Calculations on F6FeKNi (P4mm) with r²SCAN+U yield a formation enthalpy of -2.62 eV per atom. Calculations on Bi3Br2IrSn (C2/m) with PBE yield a formation enthalpy of -0.34 eV per atom. With r2SCAN, we obtain for GeOsTcV (F-43m) a formation enthalpy of -0.30 eV per atom. Calculations on Au2TiGa (Fm-3m) with PBE yield a formation enthalpy of -0.32 eV per atom. With HSE06, we obtain for Be3N2 (P63/mmc) a formation enthalpy of -1.12 eV per atom. Measurements on it find a formation enthalpy of -571.1 kJ/mol (hexagonal, 298.15 K). With r2SCAN, we obtain for (NH4)2NaAlF6 (Fm-3m) a formation enthalpy of -1.84 eV per atom. Calculations on AgC2N2Rb2 (P-1) with r2SCAN yield a formation enthalpy of -0.09 eV per atom. Calculations on Hg3Nb2Se4 (Imm2) with r2SCAN yield a formation enthalpy of -0.66 eV per atom. With r2SCAN, we obtain for Fe4Na3O8 (C2/m) a formation enthalpy of -1.67 eV per atom. With r2SCAN, we obtain for CeCuSi2 (Cmcm) a formation enthalpy of -0.62 eV per atom. Calculations on CGd2Th3 (R-3m) with r2SCAN yield a formation enthalpy of -0.10 eV per atom. Calculations on GeIrY (P6_3/mmc) with PBE yield a formation enthalpy of -0.84 eV per atom. With r²SCAN+U, we obtain for F6KMo2Rb (I4/mmm) a formation enthalpy of -2.45 eV per atom. With r²SCAN+rVV10, we obtain for AuRbSe (Cmme) a formation enthalpy of -0.72 eV per atom. Calculations on Sm2Rh15 (C2/m) with PBE yield a formation enthalpy of -0.18 eV per atom. With r²SCAN+rVV10, we obtain for Br2ClCsSn (Pnma) a formation enthalpy of -1.47 eV per atom.